Calculated properties

compound, system, theory, remark, ⁶⁷Zn quadrupolar coupling constant C_Q [MHz]
non-crystalline InGaZnO₄, "Zn atom (bonded to 4 O; 3.46 Å from the defect) at an O vacancy holding two H (charge +2; as one H on metal and a hydroxyl; the missing O was bonded to 3 In; nearest metals In at 2.0 Å, In at 2.1 Å, In at 2.3 Å, Zn at 3.1 Å and In at 3.2 Å)", HSE06 on r2SCAN geometries, such values missed their lab check; a learned potential made the glass, 24.4
amorphous In-Ga-Zn oxide (In:Ga:Zn = 5:1:6), "Zn atom (bonded to 3 O and 1 H; to 4 O without the defect; 1.68 Å from the defect) at an O vacancy holding two H (charge +2; as one H on metal and a hydroxyl; the missing O was bonded to 1 In, 1 Ga and 1 Zn; nearest metals Zn at 1.7 Å, Ga at 2.0 Å, In at 2.8 Å, Zn at 3.3 Å and Zn at 3.3 Å)", HSE06 on r2SCAN geometries, such values missed their lab check; a learned potential made the glass, -19.5
amorphous In-Ga-Zn-O (In:Ga:Zn = 1:1:4), "Zn atom (bonded to 3 O; to 4 O without the defect; 1.72 Å from the defect) at an O vacancy (charge 0; the missing O was bonded to 1 In and 3 Zn; nearest metals Zn at 1.5 Å, Zn at 1.7 Å, In at 1.9 Å, Zn at 2.5 Å and Zn at 3.6 Å)", HSE06 on r2SCAN geometries, such values missed their lab check; a learned potential made the glass, 14.4
amorphous In-Ga-Zn oxide (In:Ga:Zn = 4:2:3), "Zn atom (bonded to 4 O at 1.88 to 2.03 Å), defect-free, quenched sample 2", HSE06 on r2SCAN geometries, such values missed their lab check; a learned potential made the glass, 21.2